DFT results

According to DD-RSH-CAM, Br replacing O in ZnO has a nearest-neighbour Br–Zn distance, charge state +1 of 2.42 Å and a distance of the Br atom from the lattice site, charge +1 of 0.09 Å.